Calculated properties

r2SCAN with semicore states run on amorphous InGaZnO4 of low density (5.53 g/cm³), defect-free (remark: such values missed their lab check; a learned potential made the glass) finished: mean size of the quadrupole coupling C_Q of ¹⁷O (mean over 8 quenched samples) = 3.87 MHz, mean size of the quadrupole coupling C_Q of ¹⁷O (lowest of 8 quenched samples) = 3.72 MHz, mean size of the quadrupole coupling C_Q of ¹⁷O (highest of 8 quenched samples) = 4.01 MHz, scatter (1σ) of the mean size of the quadrupole coupling C_Q of ¹⁷O (over 8 quenched samples) = 0.13 MHz, mean size of the quadrupole coupling C_Q of ⁶⁷Zn (mean over 8 quenched samples) = 24.5 MHz, mean size of the quadrupole coupling C_Q of ⁶⁷Zn (lowest of 8 quenched samples) = 22.1 MHz